Calculated properties

[DFT-HSE06] MnSc2Mg2S6 (space group C2/m, monoclinic): shortest distance between two atoms = 2.511 Å